[DD-r²SCAN] alpha-quartz silicon(IV) oxide (P3_221), Ge–F complex (Ge_Si–F_O), lowest-energy configuration for each charge state (remark: not checked against measurements): relaxation volume (charge +1, Fermi level at the valence band top) = -1.5 Å³, relaxation volume (charge +1, Fermi level at the conduction band bottom) = 19.2 Å³, slope of the formation energy with tensile biaxial strain in the (001) plane (charge +1, Fermi level at the valence band top) = 12 meV/%, slope of the formation energy with tensile strain under uniaxial stress along [100] (charge +1, Fermi level at the valence band top, minimum over orientations) = -6 meV/%, slope of the formation energy with tensile strain under uniaxial stress along [100] (charge +1, Fermi level at the valence band top, maximum over orientations) = 16 meV/%
[LDA on r²SCAN+rVV10 geometries] Pca2_1 ZrO2 (011) slab in vacuum (8 cation layers), polarization axis c, -1.5% applied biaxial strain, 1 OH⁻ bound to the positively poled surface and as many H⁺ to the negatively poled one per 37 Å² cell (remark: not checked against measurements; the bare film is only metastable): energy change from the bare film (per pair of charges put on the faces, taking up H2O, negative if favorable) = -3.701 eV
[rev-vdW-DF2] H2O adsorbed on Ni/Si-terminated NiSi(111) precovered with 13.0 O per nm², 1.16 nm² cell (remark: the surface itself rearranges; the layer rearranges into a lower form than its reference; the layer has a lower arrangement that the search missed; may include a further rebuilding of the surface): net Bader charge on the adsorbate = -0.04 e, work function change on adsorption = -0.40 eV, highest harmonic wavenumber of the adsorbate = 2833 cm-1
[HSE06] β-gallium sesquioxide, Li–In complex (Li_Ga–In_Ga), charge -1, spin 1/2, on the Ga site with 4 O at a mean 1.84 Å and the Ga site with 6 O at a mean 2.00 Å, about C1 symmetry, nucleus: O with 3 Ga at 1.85 to 1.95 Å, 2.76 Å from the atom with the most spin: isotropic ¹⁷O hyperfine coupling a = -2.96 MHz, axial ¹⁷O hyperfine coupling b (A∥ = a + 2b) = -3.67 MHz, quadrupole coupling eQVzz/h of ¹⁷O = 7.08 MHz, field-gradient asymmetry η = 0.09, net spin on the atom (in its Voronoi cell) = 0.018 electrons, net s spin on the atom (in its PAW sphere) = 0.001 electrons
[LAK on r²SCAN geometries] amorphous 2:1:3 indium-gallium-zinc oxide, In atom (bonded to 5 O; 3.34 Å from the defect) at interstitial H (charge +1; as a hydroxyl; nearest metals Zn at 2.4 Å, In at 2.5 Å, Zn at 2.7 Å, In at 2.7 Å and Ga at 3.0 Å) (remark: such values missed their lab check, which had only other elements; a learned potential made the glass; includes a lasting rearrangement of the glass): quadrupole coupling C_Q of ¹¹⁵In = -159 MHz
[r²SCAN with semicore states] amorphous 1:4:1 indium-gallium-zinc oxide, Zn atom (bonded to 4 O at 1.90 to 1.99 Å), quenched, defect-free, sample ID 7 (remark: such values missed their lab check; a learned potential made the glass): quadrupole coupling C_Q of ⁶⁷Zn = -17.5 MHz
[transition-state theory on r²SCAN+rVV10] amorphous Hf2Si2O5N2, reaction Hf-O + H2 → Hf-H + H-O of one molecule with one Hf-O bond, at one 2.17 Å bond picked as typical, with the attacked Hf bonded to 6 O and 1 N, and the leaving O to 1 Si and 2 Hf at angles of 98° and 121° to the bond (remark: not checked against measurements; a learned potential made the glass; other bonds change too; the search is unsure in glasses with a metal; the attacked bond doesn't fully break; no tunnelling or back reaction): log10 of the rate per bond in s⁻¹ (in equilibrium with the gas at 1 bar, 400 °C) = -8.1, log10 of the rate per bond in s⁻¹ (in equilibrium with the gas at 1 bar, 900 °C) = -2.0
[r²SCAN+rVV10 on rescaled r²SCAN geometries] TiSi2 (Cmcm), interstitial S, most stable site, S taken from H2S with release of H2 (remark: not checked against measurements): solution energy (without zero-point energy) = 4.98 eV, solution energy (with zero-point energy from r2SCAN) = 4.92 eV
[ωB97M-V without VV10//ωB97X-D3(BJ)] gaseous MoF5(NiPr2), name: (diisopropylamido)pentafluoromolybdenum (remark: not checked against measurements): mean static electronic polarizability = 19.9 Å³
[r2SCAN] tantalum(III) nitride(01-12) surface (P-6m2), structure type: WC, slab: 16.3 Å, cell: 1×1 (relaxed), plane spacing at cut: 0.42 Å, terminations: N and Ta (opposite sides), face: N-terminated, site: Ta, depth below outermost atom: 1.89 Å (remark: r2SCAN probably overstates the clean faces' magnetism): outward displacement from the bulk site = 0.11 Å, lateral displacement from the bulk site = 0.02 Å, Bader charge = 1.84 e, shortest Ta-N distance = 2.129 Å, atomic magnetic moment = 0.00 μB
[r2SCAN] ferroelectric orthorhombic hafnium(IV) oxide, W dopant on a Hf site (W_Hf), total spin moment of 2 μB in the -2 charge state and 1 μB in the -3 charge state (remark: one charge is never the lowest (negative U); this method missed its lab check): transition level above valence band (-2/-3) = 4.26 eV, transition level below conduction band (-2/-3) = 0.68 eV
[DD-r²SCAN] rutile SnO2 (P42/mnm), Fe on Sn's site, in its lowest form at each charge (remark: not checked against measurements): relaxation volume (charge 0) = -5.0 Å³